Calculated properties

Crystal; System; Method; Remark; Result
pristine W(110); band of the antisymmetric Mo-Cl stretch of Cl bonded to Mo and W (one mode per cell) at the reacting site before the step MoCl4* → MoCl3* + Cl* (earlier: MoCl5 dissociates at its bond to Cl), 1.1 nm² cell; rev-vdW-DF2; not checked against measurements; infrared band strength per cell for out-of-plane polarisation 0.0 km/mol
sapphire (aluminum oxide); zirconium–gallium defect pair (Zr_Al–Ga_Al), charge -1, atom: O with 2 Al at 1.77 Å and 1 Zr at 2.05 Å, 2.1 Å from the defect; r2SCAN meta-GGA; -; "ground-state Bader charge of O -1.55 e; Bader charge difference Δq of O (defective minus pristine crystal) 0.13 e"